{"formula": "Ti₃GeO₈", "sg": "C222", "xc": "HSE06", "ΔH_mix relative to TiO₂ (I41/amd) and GeO₂ (I41/amd) [meV per atom]": 10.31}
{"formula": "TiGeO₄", "sg": "I4̄m2", "xc": "LAK", "remark": "doubtful: it includes the strain energy of another functional's geometry", "ΔH_mix relative to TiO₂ (I41/amd) and GeO₂ (I41/amd) [meV per atom]": 13.27}